When rhombohedral BaCaSbBr [R3̄m, #166] is calculated with SevenNet-0 (machine-learned potential) (remark: without LO-TO splitting), the highest zone-center phonon frequency is 156 cm⁻¹.
We ran PET-OMat-S (machine-learned potential) on monoclinic Sc₆Si₂BC [C2/m, #12] (remark: without LO-TO splitting) and found that its highest zone-center phonon frequency is 479 cm⁻¹.
We ran GFN1-xTB (tight binding) on tetragonal Nb₈Cr [I4/mmm, #139] (remark: without LO-TO splitting) and found that its highest zone-center phonon frequency is 211 cm⁻¹.
We ran DFT (PBEsol) on tetragonal HfPtO₄ [I4₁md, #109] (remark: without LO-TO splitting) and found that its highest zone-center phonon frequency is 779 cm⁻¹.
We ran DFT (PBEsol) on tetragonal ordered CaIn₀.₈Al₀.₂ [P4/mmm, #123] (remark: without LO-TO splitting) and found that its highest zone-center phonon frequency is 217 cm⁻¹.
When monoclinic C₁₀H₁₀Cl₄N₂Pt [C2/m, #12] is calculated with HSE06+D3(BJ) (remark: without LO-TO splitting), the highest zone-center phonon frequency is 3284 cm⁻¹.
We ran HSE06 hybrid DFT on monoclinic GaN₄ [C2/m, #12] (remark: without LO-TO splitting) and found that its highest zone-center phonon frequency is 1386 cm⁻¹.
We ran MACE-MPA-0 (machine-learned potential) on MnCo2PtNi4 [P4/mmm] (remark: without LO-TO splitting) and found that its highest zone-center phonon frequency is 232 cm⁻¹.
We ran rVV10 on CH3SiNO [Pnma] (at 2 GPa) (remark: without LO-TO splitting) and found that its highest zone-center phonon frequency is 2289 cm⁻¹.
We ran DFT (PBEsol) on MgCdZn2O4 [Pm] (+2% biaxial strain in the (010) plane, other dimensions held) (remark: without LO-TO splitting) and found that its highest zone-center phonon frequency is 549 cm⁻¹.
We ran PET-OMAD-S+D3(BJ) (machine-learned potential) on C4H10N2S4 [P21/c] (remark: without LO-TO splitting) and found that its highest zone-center phonon frequency is 3228 cm⁻¹.
When tetragonal Pt₃Pd₅ [I4̄m2, #119] is calculated with PET-OMat-S (machine-learned potential) (remark: without LO-TO splitting), the highest zone-center phonon frequency is 208 cm⁻¹.